DFT results

SrPbCu2O2Se2 in P3m1, on the lattice of SrPbCu2O2S2 / HSE06 hybrid DFT / calculated band gap E_g 0.0 eV
ThTeF2 in Pmmn, -0.8% uniaxial strain along [001] / OFR2 / calculated band gap E_g 1.5 eV